Simulation summary

HfZrO4 (space group Pc), Si on Hf's site next to Ta on Hf's site, polar orthorhombic phase, Hf and Zr in alternate (001) planes, charge 0, spin 1/2, about C1 symmetry, nucleus: Ta with 7 O at 1.95 to 2.39 Å, part of the defect and with the most spin by HSE (remark: transition-metal guests' couplings missed their lab check; this charge is never the stable one; much of the isotropic part may be the PAW potential's error; the PAW potential made test molecules' isotropic parts too large; the orbital term is left out, and may be large; the isotropic part lacks core polarization; in a test radical the isotropic part was over 25% off the all-electron value) => A(¹⁸¹Ta) principal component (smallest in magnitude) -376 MHz, tantalum-181 hyperfine A-tensor principal value of intermediate magnitude -419 MHz, ¹⁸¹Ta A-tensor principal component with the largest absolute value -620 MHz